First-principles data

TiNbWAl (P4mm), at 2.5 GPa by WC → mean density of states in a window of roughly ±0.2 eV centred on E_F 0.560 states/eV per atom, mean Fermi velocity ⟨v_F⟩ 2.787 10⁵ m/s
Ag5CaMg (No. 119) by HSE06 → mean density of states in a window of roughly ±0.2 eV centred on E_F 0.335 states/eV per atom